monoclinic Li2PbGeSe2S2 [C2] / r2SCAN shifted to the HSE06 gap / refractive index in the long-wavelength limit 2.63 / optical dielectric constant 6.90 / n at 589 nm 2.90 / long-wavelength birefringence 0.087 / birefringence at 589 nm 0.164 / absorption threshold for vertical transitions at α = 1 μm⁻¹ 2.83 eV
triclinic C10H17N3O6 [P-1] / r2SCAN+rVV10 / ⟨q_Bader⟩(C) 0.24 e / ⟨q_Bader⟩(H) 0.15 e / ⟨q_Bader⟩(O) -0.76 e / ⟨q_Bader⟩(N) -0.14 e
trigonal CdInNpBr6 [P-31c] / r2SCAN+U / ⟨q_Bader⟩(Cd) 1.10 e / ⟨q_Bader⟩(In) 0.79 e / ⟨q_Bader⟩(Np) 2.01 e / ⟨q_Bader⟩(Br) -0.65 e
orthorhombic Rb3PbCl5 [Pnma] / r2SCAN shifted to the HSE06 gap + SOC / absorption threshold for vertical transitions at α = 1 μm⁻¹ 4.66 eV / computed absorption threshold measured from the band-gap energy 0.01 eV / absorption threshold for vertical transitions at α = 10 μm⁻¹ 4.67 eV / direct-transition absorption coefficient α(589 nm) 0.00 per μm / ideal PCE at 0.5 μm absorber thickness (direct transitions only) 0.0 %
triclinic C12H9ClFNO3 [P-1] / r2SCAN+rVV10 / electron band mass 2.90 m_e
cubic Ba2PdTiO6 [Fm-3m] / DFT-r2SCAN / n(O 2p) per atom summed over filled states 5.1 / occupied O 2p band center relative to the valence band maximum -2.20 eV
RbCO2F [P21/m] / DFT-r2SCAN / heat of formation -1.95 eV atom⁻¹
trigonal silver ferricyanide (Ag3Fe(CN)6) [P-31m] / DFT-r2SCAN / bulk modulus 24 GPa